uncovered (0001) face of cobalt, surface Co atom (bonded to 9 Co, and to In of the adsorbate; level with the adsorbate-free surface's top heavy atom; one of 2 alike) beside the adsorbed product of the step InMe3 → InMe2* + Me*, surface coverage 1.19 nm⁻² by r2SCAN ΔSCF on r2SCAN+rVV10 geometries (remark: its lab check passed, but had no case like this; its calibration, in a metal, may not carry over; the product may have lower forms; about the mean of a spin-split line) → Co 2p3/2 core-level binding energy (CLBE, Fermi-level reference, aligned to one measured peak) 778.36 eV